r2SCAN run on monoclinic zirconium oxide (P21/c), defect pair of Sr incorporated on the Zr sublattice and Ti incorporated on the Zr sublattice (SrZr–TiZr), charge -2 (remark: such values missed their lab check) finished: initial-state O 1s core-level binding energy shift relative to the pristine crystal for an atom 0.9 Å from the defect center = -0.21 eV, initial-state O 1s core-level binding energy shift relative to the pristine crystal for an atom 2.2 Å from the defect center = -0.06 eV, initial-state O 1s core-level binding energy shift relative to the pristine crystal for an atom 2.4 Å from the defect center = 0.02 eV, initial-state O 1s core-level binding energy shift relative to the pristine crystal for an atom 2.6 Å from the defect center = -0.65 eV, initial-state O 1s core-level binding-energy shift relative to the perfect crystal (single atom 3.1 Å from the defect center, lower value of the 2 inequivalent sites at that distance) = -0.54 eV, O 1s BE shift vs. defect-free bulk in the initial-state approximation (single atom 3.1 Å from the defect centre, higher-valued of 2 environments at this distance) = -0.34 eV
r2SCAN run on hexagonal lanthanum(III) oxide, defect pair of an O interstitial and an O interstitial (O_i–O_i), charge -2, on the O site with 6 La at 2.73 Å (remark: such values missed their lab check) finished: initial-state O 1s core-level binding energy shift relative to the pristine crystal for an atom 4.1 Å from the defect center = -0.21 eV, initial-state O 1s core-level binding energy shift relative to the pristine crystal for an atom 4.8 Å from the defect center = -0.20 eV
r2SCAN run on monoclinic HfO2 (P21/c), Ca on Hf's site next to S on O's site, charge +2, on the O site with 3 Hf at 2.04 to 2.14 Å (remark: such values missed their lab check) finished: O 1s BE shift vs. defect-free bulk in the initial-state approximation (single atom 3.2 Å from the defect centre, higher-valued of 2 environments at this distance) = 0.69 eV, initial-state O 1s core-level binding energy shift relative to the pristine crystal for an atom 3.4 Å from the defect center = 0.68 eV, initial-state O 1s core-level binding energy shift relative to the pristine crystal for an atom 3.5 Å from the defect center = 1.09 eV, initial-state O 1s core-level binding energy shift relative to the pristine crystal for an atom 3.9 Å from the defect center = 0.66 eV, initial-state O 1s core-level binding-energy shift relative to the perfect crystal (single atom 4.0 Å from the defect center, lower value of the 2 inequivalent sites at that distance) = 0.51 eV, O 1s BE shift vs. defect-free bulk in the initial-state approximation (single atom 4.0 Å from the defect centre, higher-valued of 2 environments at this distance) = 0.66 eV